DFT results

Calculations on Zr₄NiP [P4/mcc] with r²SCAN yield a volume of 18.6 Å³ per atom.
Calculations on BeB2O4 [Cc] with HSE yield a volume of 7.1 Å³ per atom.
With r²SCAN+rVV10, we obtain for Cu3ICl2 [I-4m2] a volume of 21.3 Å³ per atom.
Calculations on NpB₆ (neptunium hexaboride) [Pm3̄m] with GGA-PBE yield a volume of 9.8 Å³ per atom.